With DD-r²SCAN, we obtain for Ge on Si's site next to interstitial H in diamond cubic Si (Fd-3m) (net spin 1 μB at charge 0 and 0 μB at charge -1, in a metastable form at charge 0) (remark: one charge is never the lowest (negative U); such values missed their lab check) an emission width at 0 K (electron capture at charge 0) of 0.13 eV and an emission width at 0 K (hole capture at charge -1) of 0.10 eV.
With HSE06 hybrid DFT, we obtain for interstitial Si in 4H-SiC (P63mc) (net spin 1 μB at charge +1 and 0 μB at charge 0) (remark: a lower state was found; one charge is never the lowest (negative U); such values missed their lab check) an emission width at 0 K (electron capture at charge +1) of 0.39 eV and an emission width at 0 K (hole capture at charge 0) of 0.40 eV.